Within GGA-PBE, B2 CoAl (#221) (uniaxial strain ε = +2% along [111]) is found to have a density of states within about 0.2 eV of the Fermi level of 0.459 states/eV per atom, a mean Fermi velocity of 3.023 10⁵ m/s, an energy relative to the unstrained cell of 4.524 meV/atom and a uniaxial stress, positive in tension of 6.164 GPa.
CsCl-type MnRh was studied in DFT-LDA (remark: doubtful: the run may have ended in a false, metastable or unconverged electronic or spin state), where its density of states within about 0.2 eV of the Fermi level equals 3.427 states/eV per atom, its mean Fermi velocity equals 1.803 10⁵ m/s and its largest spin moment on one atom equals 0.000 μB. Measurements on MnRh (tetragonal CuAu (L1_0) type, P4/mmm) find an ordered moment of 2.3 μB (for Mn, 77 K, neutron diffraction).
Within GGA-PBEsol, BaAl2 (Fd-3m) is found to have a density of states within about 0.2 eV of the Fermi level of 0.552 states/eV per atom, a shear modulus (Hill average) of 33.70 GPa, a Young's modulus (Hill average) of 81.51 GPa, an elastic constant C11 of 90.47 GPa, an elastic constant C12 of 24.90 GPa and an elastic constant C44 of 34.32 GPa.
B2 NbRu (Pm-3m) was studied in r²SCAN, where its density of states within about 0.2 eV of the Fermi level equals 1.515 states/eV per atom and its mean Fermi velocity equals 3.540 10⁵ m/s.
δ′-NbN (P63/mmc) (+3% biaxial strain in the (0001) plane, other dimensions held) was studied in rSCAN, where its density of states within about 0.2 eV of the Fermi level equals 0.220 states/eV per atom, its mean Fermi velocity equals 4.341 10⁵ m/s, its energy relative to the unstrained cell equals 45.79 meV/atom and its mean in-plane stress, positive in tension equals 21.37 GPa.
InAl2N2As (P3m1) was studied in PW91, where its density of states within about 0.2 eV of the Fermi level equals 0.122 states/eV per atom.
L12 AlFe3 was studied in WC, where its density of states within about 0.2 eV of the Fermi level equals 0.661 states/eV per atom, its mean Fermi velocity equals 2.763 10⁵ m/s, its spin polarisation near the Fermi level equals -7.24 % and its largest spin moment on one atom equals 2.251 μB. Measurements on AlFe3 (D03, Fm-3m) find an ordered moment of 1.46 μB (for Fe, 298 K, A site, neutron diffraction).
Within GGA-PBE, manganese iron phosphide (Mn3FeP4) (#6) (biaxial ε_∥ = +1.5%, (010) plane) is found to have a density of states within about 0.2 eV of the Fermi level of 0.628 states/eV per atom, a spin polarisation near the Fermi level of -51.72 %, a largest spin moment on one atom of 1.581 μB, an energy relative to the unstrained cell of 4.739 meV/atom and a mean in-plane stress, positive in tension of 4.230 GPa.
intermetallic Cd2PtZn (#123) (biaxial ε_∥ = -2.4%, (001) plane) was studied in GGA-PBE, where its density of states within about 0.2 eV of the Fermi level equals 0.343 states/eV per atom and its mean Fermi velocity equals 9.689 10⁵ m/s.
Within PBE+D3(BJ), platinum telluride (PtTe) (#166) (biaxial ε_∥ = +2%, (0001) plane) is found to have a density of states within about 0.2 eV of the Fermi level of 0.481 states/eV per atom, a mean Fermi velocity of 8.139 10⁵ m/s, an energy relative to the unstrained cell of 8.313 meV/atom and a mean in-plane stress, positive in tension of 3.192 GPa.
Within DFT-LDA, Ag2CoGeO4 (#164) is found to have a density of states within about 0.2 eV of the Fermi level of 0.307 states/eV per atom.
C15 SrPd2 was studied in GGA-PBE, where its density of states within about 0.2 eV of the Fermi level equals 0.464 states/eV per atom.
NiAuPd2In2 (P3m1) (on the lattice of NiAuCu2In2) was studied in GGA-PBE, where its density of states within about 0.2 eV of the Fermi level equals 0.402 states/eV per atom.
TaTiCN (#160) was studied in DFT-LDA, where its density of states within about 0.2 eV of the Fermi level equals 0.322 states/eV per atom and its mean Fermi velocity equals 6.923 10⁵ m/s.
indium carbide (InC6) (#191) was studied in DFT-LDA, where its density of states within about 0.2 eV of the Fermi level equals 0.249 states/eV per atom.
Ti2SiGe (#187) (biaxial ε_∥ = +1%, (11-20) plane) was studied in GGA-PBEsol (remark: doubtful), where its density of states within about 0.2 eV of the Fermi level equals 0.522 states/eV per atom.
Within GGA-PBEsol, α-Ta (biaxial ε_∥ = +0.5%, (001) plane) is found to have a density of states within about 0.2 eV of the Fermi level of 1.312 states/eV per atom, a mean Fermi velocity of 6.092 10⁵ m/s, an energy relative to the unstrained cell of 0.514 meV/atom and a mean in-plane stress, positive in tension of 1.071 GPa.
Within DFT-LDA, rock-salt InN (remark: doubtful) is found to have a density of states within about 0.2 eV of the Fermi level of 0.027 states/eV per atom.
A sheet of Nb2Se3S was studied in GGA-PBE, where its density of states within about 0.2 eV of the Fermi level equals 0.854 states/eV per atom.
Within GGA-PBE, intermetallic V3Mn3Sn2 (#6) (remark: doubtful) is found to have a density of states within about 0.2 eV of the Fermi level of 0.750 states/eV per atom, a spin polarisation near the Fermi level of 5.47 % and a largest spin moment on one atom of 1.727 μB.
tin germanide (SnGe) (#194) (under an applied pressure of 6 GPa) was studied in DFT-LDA, where its density of states within about 0.2 eV of the Fermi level equals 0.463 states/eV per atom, its mean Fermi velocity equals 11.61 10⁵ m/s and its enthalpy relative to the Pmma structure equals -72.92 meV/atom.
An isolated sheet of rhenium molybdenum selenide (ReMoSe4) was studied in WC, where its density of states within about 0.2 eV of the Fermi level equals 0.423 states/eV per atom.
intermetallic CoAl3 (#123) (biaxial ε_∥ = +0.8%, (001) plane) was studied in WC, where its density of states within about 0.2 eV of the Fermi level equals 0.473 states/eV per atom and its mean Fermi velocity equals 5.514 10⁵ m/s.
CoRuGeSi (#99) was studied in r²SCAN, where its density of states within about 0.2 eV of the Fermi level equals 0.567 states/eV per atom and its mean Fermi velocity equals 2.858 10⁵ m/s.